First-principles data

compound  space group  case  theory  remark  result
O vacancy in the vicinity of the a-InGaZn4O7/a-HfO2 interface  -  2.0 Å from interface 2 in a-InGaZn4O7, coordinated by 1 Ga, 1 In and 2 Zn  TASK  one site in one model; one charge is only metastable; the glass itself may hold the carrier; the defect moves or rebonds away from this site; includes a wider rearrangement of the stack; not converged with the cell's size; a lower structure may be missing; the same calculation in HSE06 missed its lab check  (+2/+1) charge transition level above the a-InGaZn4O7 VBM 2.76 eV
an O vacancy near the interface of amorphous HfO2 on monolayer WSe2  -  2.0 Å into the amorphous HfO2 from interface 1, total charge +2, reaction: H in the O vacancy + H on a nearby anion → the vacancy + H2  r2SCAN+rVV10 + harmonic transition-state theory  one path at one site in one model; the reactants have a lower arrangement; only H's modes are counted; no tunnelling; not checked against measurements  forward-rate isotope ratio, H over D, at T = 125 °C 3.2; forward-rate isotope ratio, H over D, at T = 400 °C 2.2
gas-phase reaction MoCl3(NMe2)2 → MoCl3(NMe2) + NMe2  -  -  ωB97M(2)//PBE0-D3(BJ)  not checked against measurements  bond dissociation enthalpy (BDE) at 298 K 211.6 kJ/mol
amorphous gallium-zinc oxide (1:2 Ga:Zn)  -  O atom (bonded to 4 Zn; 3.15 Å from the defect) at an O vacancy holding two H (charge +2; as one H on metal and a hydroxyl; the missing O was bonded to 2 Ga and 1 Zn; nearest metals Ga at 1.8 Å, Ga at 1.9 Å, Zn at 2.3 Å, Zn at 2.7 Å and Zn at 3.6 Å)  r²SCAN  not checked against measurements; a learned potential made the glass; without the cell's charged background, about 0.2 eV higher per unit of positive charge; with the core hole its sign may differ  O 1s BE shift (initial state only) vs. mean O BE of the defect-free film -0.34 eV; change in the atom's initial-state O 1s binding energy on introducing the defect 0.14 eV
orthorhombic hafnium monosilicide  Pnma  Cl substituting for Si in an off-center position  LAK + defect scattering theory  not checked against measurements; only the initial slope, as a whole at.% may add far less; spin-orbit coupling would change it  average residual resistivity per at.% over crystal directions, dilute limit 38.1 μΩ cm per at.%
indium phosphide  -  F at the P position, defect charge +2, F in a relaxed off-site position, scattering by free carriers excluded  HSE06 (partly with r2SCAN force constants) + T-matrix and Boltzmann transport  the same calculation in r2SCAN missed its lab check on dopants that give free carriers; the defect's scattering is probably a little low; rough, as it's largely extrapolated to long waves; rough, as a distortion around the defect is nearly unstable  lattice thermal conductivity (LTC) with 1 × 10^21 defects/cm^3 at T = 300 K 5.48 W/mK
H_i near the SiO2/4H-SiC interface on the polar c-plane faces  -  1.5 Å into the amorphous SiO2 from interface 2, the C face, (000-1), of 4H-SiC against SiO2, bonded to 2 O at charge +1, bonded to 1 O at charge -1, Fermi level at the VBM of 4H-SiC, against H2 molecules  r²SCAN  one site in one model; not checked against measurements  formation energy, charge state +1 -0.55 eV
reaction Mo((CH3)3CN)2(N(CH3)2)2* → Mo(CH3C(CH2)(CH3)N)((CH3)3CN)(N(CH3)2)2* + H* on Mo(110) precovered with 3.4 N(CH3)2 per nm²  -  1.75 nm² of surface per periodic cell  r2SCAN+rVV10//rev-vdW-DF2  the same calculation in rev-vdW-DF2 missed its lab check on clean surfaces' barriers; the layer rearranges into a higher form than its reference, and a lower one may exist  reaction barrier measured from the adsorbed reactant 0.29 eV; TS energy vs. gas-phase reactant -0.40 eV
bare silicon (001) wafer surface, 2×1 reconstructed  -  reaction GeH4(g) → GeH3* + H* (dissociative adsorption; GeH3 goes to the Ge atom and H to the Si atom) at the two atoms of one dimer (bare Si and bare Ge), cell cross-section 2.36 nm² parallel to the surface  r2SCAN+rVV10  -  d(Ge–Ge) at the TS (bond formed) 2.92 Å; TS distance between the H and Si atoms that become bonded 1.58 Å; R(Ge-H) in the transition-state geometry, bond broken 1.89 Å; lower bound on the TS imaginary frequency 218 cm-1
a-Al2O3-coated a-In3GaZn2O8  -  O vacancy with added 2 F (charge 0; 6.6 Å into the amorphous In3GaZn2O8 from the interface; nearest its centre are In at 1.2 Å, F at 1.4 Å and O at 2.1 Å) in a stack  PBEsol on HSE06 geometries  atoms' shifts narrowly missed their lab check; one small model of the interface; includes a wider rearrangement of the stack  initial-state O 1s BE with the defect minus that without it, for one atom 5.1 Å from the defect center -0.14 eV
extra Ca atom in amorphous SiOₓ with x = 1.5  -  total charge +2, EF halfway between the band edges, sample mean over cells with the metal at each cell's lowest-energy site  DD-PBE0 on r2SCAN geometries  not checked against measurements; the glass is a bond-switching model; the glass settled further in some cells  E_sol (ref. free Ca atom) -2.11 eV
aqueous SiCl(OH)2-Cl + H2O reaction (Si-Cl cleavage)  -  associative reaction in pure water with 3 more waters included explicitly  r2SCAN-D4/SMD//B3LYP-D4  this method missed its lab check; a structure keeps a stray imaginary mode  G(TS2) − G(separated reactants) for Si–Cl bond breaking with H transfer at 25 °C 14.7 kJ/mol
pair of neutral Nb and Hg atoms in vacuum  -  pair energy minus the sum of the isolated-atom energies, lowest state found  scalar-relativistic r2SCAN  not checked against measurements  interatomic potential at 1.4 Å 49.79 eV; interatomic potential at 1.5 Å 33.52 eV; interatomic potential at 1.6 Å 22.58 eV; interatomic potential at 1.8 Å 10.06 eV; interatomic potential at 2 Å 4.165 eV; interatomic potential at 2.2 Å 1.420 eV
amorphous SiO2 with 4.1 OH/nm²  -  reaction O-H* + (O)2SiCl2* → (O)3SiCl* + HCl (later ligand exchange; following O-H* + SiCl4 → O-SiCl3* + HCl and then O-H* + O-SiCl3* → (O)2SiCl2* + HCl; the grafted Si is bonded to two O of the surface), cell cross-section 1.45 nm² parallel to the surface  RPBE//r2SCAN+rVV10  r2SCAN+rVV10 missed its lab check on barriers; a higher saddle may lie on the way; may be largely strain; one patch of a glass that a learned potential made  activation energy 2.22 eV; reverse activation barrier measured from the adsorbed final state 1.18 eV
Al(C2H5)3I adsorbed on the Al/Sc-terminated Al3Sc(111) surface  -  -  rev-vdW-DF2  -  net atoms-in-molecules (AIM) charge of the adsorbate -0.78 e; ΔWF on adsorption, 1.16 nm² per adsorbate 0.02 eV; highest harmonic wavenumber of the adsorbate 2981 cm-1
polar orthorhombic (Pca2_1) HfO2, La on 3.12% of cation sites, Sc on 3.12% of cation sites, compensating O vacancies on 1.56% of O sites  -  zero stress, single Hf30LaScO63 SQS, single domain, axis 1 ∥ long axis, axis 3 ∥ P (fluorite reference)  HSE  not checked against measurements  stiffness matrix element C11 360 GPa; stiffness matrix element C22 393 GPa; stiffness matrix element C33 394 GPa; stiffness matrix element C23 124 GPa; stiffness matrix element C13 103 GPa; stiffness matrix element C12 135 GPa